Calculated properties

## Al$_{2}$GaZr [I4/mmm, #139]
DFT-r2SCAN results
atomic volume: 17.5 A^3/atom

## SnZnNa$_{2}$SeS$_{3}$ [Cm, #8]
DFT-r2SCAN results
atomic volume: 25.6 A^3/atom

## La$_{2}$Y$_{2}$PSbBi$_{2}$ [P2/m, #10], under biaxial strain of +2.4% in the (100) plane
PET-MAD-S 1.6 (machine-learned potential) results
atomic volume: 32.3 A^3/atom

## GaZn$_{2}$LiO$_{4}$ [I$\bar{4}$2m, #121]
DFT-r2SCAN results
atomic volume: 11.3 A^3/atom